When Sc3NiCu2 (space group #65) is calculated with DFT-r2SCAN, the D(E) averaged from about 0.2 eV below to about 0.2 eV above E_F is 0.644 states/eV per atom.

We ran HSE03 on InAl2P2As (space group #119) (biaxially strained by -4.5% in the (110) plane) and found that its computed electronic band gap is 1.59 eV.